Computed values

Ba₂InO₃F (1 0 0) in P4/nmm (4.2 Å thick film) was studied in MACE-MPA-0 (machine-learned potential), where its surface energy per unit area equals 0.6 J m⁻².
Within vdW-DF2, intermetallic Ru₃RhCo₃ (112̄0) in R3m (3.9 Å thick film) (remark: doubtful: it includes the strain energy of another functional's geometry) is found to have a surface energy per unit area of 2.0 J m⁻².
Within r2SCAN, intermetallic RhPt₂ (0 0 1) in I4₁/amd (11.6 Å thick film) is found to have a surface energy per unit area of 2.4 J m⁻².
Within MS1, a (0 1 0)-oriented surface of magnesium lead sulfide (MgPb₂S₃) in Immm (11.5 Å thick film) (remark: doubtful: it includes the strain energy of another functional's geometry) is found to have a surface energy per unit area of 0.1 J m⁻².
Within r2SCAN, the (001) surface of Ti3CN2 in P4/nmm (12.7 Å film) is found to have a surface energy per unit area of 1.8 J m⁻².
A (1 1 0)-oriented surface of zirconium titanium niobium nitride (Zr₂TiNbN₄) in P4mm (8.9 Å thick film) was studied in vdW-DF3-opt2 (remark: doubtful: it includes the strain energy of another functional's geometry), where its surface energy per unit area equals 1.6 J m⁻².
Within HSE06, a (112̄0)-oriented surface of palladium telluride (PdTe) in R3m (16.6 Å thick film) (remark: doubtful: it includes the strain energy of another functional's geometry) is found to have a surface energy per unit area of 0.3 J m⁻².
Within HSE06, a (101̄1)-oriented surface of iron aluminum germanide (Fe₃AlGe) in R3̄m (16.8 Å thick film) (remark: doubtful: it includes the strain energy of another functional's geometry) is found to have a surface energy per unit area of 1.8 J m⁻².
Within r2SCAN, intermetallic TiNi₄Al₅ (1 1 0) in P4/mmm (8.0 Å thick film) is found to have a surface energy per unit area of 1.8 J m⁻².
A (1 1 0)-oriented surface of barium boride (BaB₆) in Pm3̄m (6.0 Å thick film) was studied in vdW-DF3-opt1 (remark: doubtful: it includes the strain energy of another functional's geometry), where its surface energy per unit area equals 2.8 J m⁻².
Within PBEsol, CeSI (0 0 1) in Pbca (3.7 Å thick film) is found to have a surface energy per unit area of 0.6 J m⁻².
Within HSE06, a (1 0 0)-oriented surface of strontium iridium silicide (SrIrSi) in P4/nmm (10.2 Å thick film) (remark: doubtful: it includes the strain energy of another functional's geometry) is found to have a surface energy per unit area of 1.2 J m⁻².
Within r2SCAN, the (010) surface of Nb11Mo in Cmmm (6.9 Å film) is found to have a surface energy per unit area of 2.3 J m⁻².
Within r2SCAN+SOC, ordered BaZnSi₀.₅Sn₀.₅ (112̄0) in P6̄m2 (9.0 Å thick film) (remark: doubtful: it includes the strain energy of another functional's geometry) is found to have a surface energy per unit area of 0.7 J m⁻².
Within r2SCAN, Al₂GeTe (1 1 0) in I4̄2d (10.5 Å thick film) is found to have a surface energy per unit area of 0.7 J m⁻².
intermetallic NbPtCu (112̄0) in P6̄m2 (4.3 Å thick film) was studied in BEEF-vdW (remark: doubtful: it includes the strain energy of another functional's geometry), where its surface energy per unit area equals 1.9 J m⁻².
Within r2SCAN+SOC, the (101) surface of La2Rh2Pd in P4/mbm (5.1 Å film) (remark: doubtful: it includes the strain energy of another functional's geometry) is found to have a surface energy per unit area of 1.1 J m⁻².
Within PBEsol, intermetallic PdAg₂ (0 0 1) in Pnma (9.1 Å thick film) is found to have a surface energy per unit area of 1.3 J m⁻².
Within r2SCAN, a (0001)-oriented surface of europium cadmium antimonide (EuCd₂Sb₂) in P3̄m1 (22.3 Å thick film) is found to have a surface energy per unit area of 0.4 J m⁻².
Within SCAN, Li₂SrAsH (1 0 0) in Cmcm (6.3 Å thick film) (remark: doubtful: it includes the strain energy of another functional's geometry) is found to have a surface energy per unit area of 0.7 J m⁻².
Within MACE-MPA-0 (machine-learned potential), the (100) surface of LaBiO3 in Pnma (12.9 Å film) is found to have a surface energy per unit area of 0.6 J m⁻².
A (0 0 1)-oriented surface of yttrium vanadium germanide (YVGe) in P4/nmm (7.6 Å thick film) was studied in MACE-MPA-0 (machine-learned potential), where its surface energy per unit area equals 1.0 J m⁻².
A (101̄1)-oriented surface of scandium hafnium nitride (Sc₂Hf₃N₄) in P3̄m1 (8.1 Å thick film) was studied in HSE12s (remark: doubtful: it includes the strain energy of another functional's geometry), where its surface energy per unit area equals 2.4 J m⁻².
A (1 0 0)-oriented surface of potassium palladium telluride (K₂PdTe₂) in Immm (10.0 Å thick film) was studied in HSE06 (remark: doubtful: it includes the strain energy of another functional's geometry), where its surface energy per unit area equals 0.6 J m⁻².
A (112̄0)-oriented surface of potassium aluminum fluoride (K₂AlF₆) in P3̄m1 (11.2 Å thick film) was studied in SG4 (remark: doubtful: it includes the strain energy of another functional's geometry), where its surface energy per unit area equals 0.3 J m⁻².
Within HSE06, a (1 0 0)-oriented surface of francium gallium phosphide (FrGaP) in Immm (5.8 Å thick film) (remark: doubtful: it includes the strain energy of another functional's geometry) is found to have a surface energy per unit area of 0.6 J m⁻².
ordered Hf₀.₈Zr₀.₂C (1 1 0) in I4/m (20.7 Å thick film) was studied in PBEsol, where its surface energy per unit area equals 2.9 J m⁻².
Within optB88-vdW, Rb₂SiF₆ (1 1 0) in Fm3̄m (11.9 Å thick film) (remark: doubtful: it includes the strain energy of another functional's geometry) is found to have a surface energy per unit area of 0.4 J m⁻².
Within HSE06, ordered Cd₀.₂Zn₀.₈Se₀.₈Te₀.₂ (112̄0) in R3m (8.2 Å thick film) is found to have a surface energy per unit area of 0.2 J m⁻².
Within HSE06, KIO₂F₂ (1 0 0) in Pca2₁ (8.3 Å thick film) is found to have a surface energy per unit area of 0.2 J m⁻².
intermetallic Ag₂Al (0 1 0) in P2₁/m (7.5 Å thick film) was studied in TM (remark: doubtful: it includes the strain energy of another functional's geometry), where its surface energy per unit area equals 1.4 J m⁻².
Within PBEsol, intermetallic ZrV₂Ga₄ (1 0 1) in I4/mmm (4.0 Å thick film) is found to have a surface energy per unit area of 1.6 J m⁻².